Calculations on B on Ga's site next to a vacancy of Ga in wurtzite GaN in P63mc (charge -1, spin 1, about C1 symmetry, nucleus: Ga with 4 N at 1.92 to 1.95 Å, 3.98 Å from the atom with the most spin) with DD-PBE0 on HSE06 geometries (remark: the isotropic part lacks core polarization) yield an A_iso(⁶⁹Ga) of -45.9 MHz and a Ga-69 dipolar hyperfine constant A_dip (A∥ = A_iso + 2A_dip) of 1.59 MHz.
Calculations on a suspended (110)-oriented film, 1.3 nm in thickness, of Al3Sc in #221 (9 atomic planes, top and bottom surfaces terminated by aluminum) with RPBE on rescaled r2SCAN geometries (remark: this method missed its lab check on elements' work functions) yield a workfunction ϕ of 4.02 eV.
Calculations on a C atom (in C2H6Al; bonded to 3 H and Al; one of 2 alike) of reacted AlMe3 (split into C2H6Al (on O) and CH3 (on Si)) on amorphous SiO2 after drying, with 1.4 free OH/nm² and exposed, strained Si centers (0.69 nm⁻² coverage) with PBEsol ΔSCF on r2SCAN+rVV10 geometries (remark: not checked against measurements; one small patch, and a learned potential made the glass; the surface is metastable, as it has a lower form; other products may be lower) yield a C 1s core-level shift with respect to C bound to 3 H and Al in gaseous TMA of -0.53 eV.
Calculations on gaseous CuCp(PMe3) (name: (cyclopentadienyl)(trimethylphosphine)copper) with ωB97X-D3(BJ) yield an E_ZPE of 5.414 eV.